At the PBEsol level, W replacing Gd (WGd) in M'-type gadolinium tantalate (1 in every 4 substituted) shows a net spin moment of the cell of 24 μB and a largest spin moment on one atom of 6.783 μB.
At the PBEsol level, a neutral I vacancy (3-fold site) in RbBeI3 in C2/m (30-atom cell) shows a net spin moment of the cell of 1 μB and a largest spin moment on one atom of 0.206 μB.